Simulation summary

r²SCAN predicts that tetragonal Pd$_{6}$ZnBi [P4/mmm] has a total DOS at the Fermi energy calculated with SOC of 0.73 per eV per atom.
r2SCAN+rVV10 gives Sc13Os3Br16 [Pnnm] a saturation magnetization of 0.013 T and a spin polarisation P(E$_{F}$) of -100 %.
r2SCAN+rVV10 predicts that tetragonal Rb$_{4}$TlBr$_{5}$ [I4/m] has an energy above the ground-state hull of 10 meV/atom, a cohesive energy of 3.08 eV per atom, a crystallographic density D$_{x}$ of 4.01 g/cm³ and a ΔH$_{f}$ (incl. SOC) of -1.749 eV per atom.
r2SCAN+rVV10 shifted to the HSE06 gap gives NaScTe2 [R-3m] a theoretical absorption edge offset above E$_{g}$ of 0.74 eV, a photon energy at which the direct absorption coefficient reaches 10 μm⁻¹ of 2.27 eV, a direct absorption coefficient at 589 nm of 0.00 per μm and a theoretical maximum power conversion efficiency of a 0.5 μm thick solar cell from direct absorption of 11.5 %.
r²SCAN predicts that tetragonal Co$_{2}$NiGe [I4/mmm] has a plasma frequency of 6.10 eV, a root mean square (RMS) electron velocity on the Fermi surface of 4.73 ×10⁵ m/s, a ρ·λ of 7.72 ×10⁻¹⁶ Ω m², a lowest plasma frequency ω$_{p}$ of 5.99 eV, a largest principal plasma frequency of 6.15 eV and a figure of merit ρλ along the optimal transport axis of 6.72 ×10⁻¹⁶ Ω m².
r2SCAN+rVV10 predicts that rhombohedral Ba$_{2}$AgAs [R$\bar{3}$m] has an atomic volume of 39 Å³ per atom.
r²SCAN gives Mg5Ag2 [Ibam] a L* value of 93, an a* (CIELAB colour) of -1, a b* coordinate in CIELAB colour space of 1 and a chroma in the CIE L*a*b* colour space of 1.
r²SCAN gives tetragonal Zr$_{3}$Ag$_{2}$Zn [P4/mmm] a NN Zr–Zn separation of 2.88 angstrom and a NN Zr–Ag separation of 2.95 angstrom.